Computed values

crystal; system; functional; Bader charge of the Mn atom [e]; total Bader charge of the ligands [e]; outward displacement of the Mn atom [Å]; length of the Mn atom's shortest bond to the surface [Å]; number of the Mn atom's remaining bonds to the surface
MnCl2(10-14); top Mn atom (originally bonded to 5 Cl) carrying 1 PEt3, 1.58 nm² cell; r2SCAN+rVV10; 1.36; 0.16; 0.32; 2.47; 5